monoclinic HfO2 (space group P21/c), S on O's site next to a vacancy of Hf, charge -1, spin 1/2, on the O site with 3 Hf at a mean 2.08 Å, about C1 symmetry by HSE06 (remark: this charge is never the stable one) -> net spin on all the Hf atoms 0.02 electrons, net spin on all the O atoms 0.36 electrons, net spin on all the S atoms 0.62 electrons